crystal	space group	system	functional	remark	result
Hf1 Se10 Zr4	#12	-	HSE06+D3	-	calculated electronic band gap 1.02 eV
As3 B2 Ga1 In1 Sb1	#1	-	MACE-MPA-0 (machine-learned potential)	-	E<sub>f</sub> 0.14 eV per atom
Hf2 S5 Te3 Zr2	-	atomically thin sheet	r2SCAN+rVV10	-	E<sub>vac</sub> − E<sub>F</sub> 5.15 eV
Ta5 W3	#229	-	rev-vdW-DF2	-	average DOS within approximately ±0.4 eV of the Fermi level 0.938 states/eV per atom
P1 Se4 Y1	-	atomically thin sheet	TASK	-	conduction band minimum below the vacuum level 3.96 eV
Mo3 S10 W2	#8	-	r2SCAN+D3(BJ)	-	lattice parameter a 12.47 Å; b 3.171 Å; unit-cell parameter c 14.22 Å; density 6.039 g cm⁻³; nearest-neighbor distance averaged over all atoms 2.400 Å; conventional unit-cell parameter β 107.2 degrees
Cu1 N2 P1	#122	Co on the P site (CoP), 1 of 8 replaced	r2SCANh	-	calculated maximum gap around the Fermi energy 2.099 eV; calculated ε(lowest unoccupied) − ε(highest occupied) 0.780 eV
Mg1 Pb3 S2 Se2	#160	-	r²SCAN	-	electron effective mass 0.26 mₑ
Cu1 Gd2 O14 S2 Te2	#2	neutral O monovacancy (VO) (site 3 of 7), 42-atom supercell, referenced to the pure elements	GGA-PBEsol	-	defect formation enthalpy ΔH<sub>f</sub> 3.04 eV
Pb7 S2 Se2 Te3	#12	neutral Li at an interstitial site (Li<sub>i</sub>), 42-atom supercell	r²SCAN	doubtful	total magnetic moment per cell 0.367 μ_B; largest local magnetic moment (spin contribution) 0.024 μ_B
Cr6 Ge6 Zr1	#191	neutral Ge monovacancy (VGe) (site 1 of 3), 39-atom supercell	r²SCAN	-	average outward displacement of the defect's nearest neighbors -0.045 Å; greatest distance moved by any host atom 0.111 Å
Ga4 In2 S3 Te3	-	Bi on the Te site (BiTe) (next to 3 Ga) in a sheet, 1 of 9 replaced	r²SCAN	doubtful	E<sub>vac</sub> − E<sub>F</sub> 5.57 eV